Calculated properties

gaseous HfF4(CO), name: carbonyltetrafluorohafnium by binary-encounter-Bethe (BEB) theory on G0W0 levels//ωB97X-D3(BJ) (remark: not checked against measurements) -> total electron-impact ionization cross section at 15 eV 0.0197 Å², total electron-impact ionization cross section at 20 eV 1.62 Å², total electron-impact ionization cross section at 30 eV 4.97 Å², total electron-impact ionization cross section at 50 eV 8.56 Å², total electron-impact ionization cross section at 70 eV 10.1 Å², total electron-impact ionization cross section at 100 eV 10.9 Å²
Ge(111), with one H on each top Ge atom, etch step (*Ge)2Ge(OH)2 + HF(g) → (*Ge)GeF(OH)2 + *GeH (HF breaking the Ge-Ge back bond; once the site has reacted with 1 H2O), 1.25 nm² cell by HSE06-D3(BJ)//r2SCAN+rVV10 (remark: r2SCAN+rVV10 missed its lab check on barriers; a higher saddle may lie on the way) -> activation barrier (from the adsorbed state) 1.96 eV, transition-state energy (relative to the separated reactants) 1.38 eV, reverse barrier 1.34 eV
reactant complex of the gas-phase protolysis Si(CH3)3(N(CH3)2) + CH3CH2OH → Si(CH3)2(N(CH3)2)(OCH2CH3) + CH4, S = 0 by PW6B95-D3(BJ)//ωB97X-D3(BJ) (remark: not checked against measurements) -> enthalpy at 298 K relative to the separated reactants -25.6 kJ/mol
rock salt-type ZnO:Na,In (4.17% Na, 4.17% In, relative to all cations), 0 GPa, Zn44Na2In2O48 quasirandom supercell, single configuration by r²SCAN (remark: the same calculation in HSE06 missed its lab check) -> calculated band gap (counting any defect levels) 1.45 eV